PET-OMat-S (machine-learned potential) run on CdS4Se4Zn7 in P3m1, No. 156 (remark: without LO-TO splitting) finished: top zone-centre optical mode = 315 cm⁻¹
HSE06 hybrid DFT run on GaMgPt2 in I4/mmm, No. 139 (remark: without LO-TO splitting) finished: top zone-centre optical mode = 309 cm⁻¹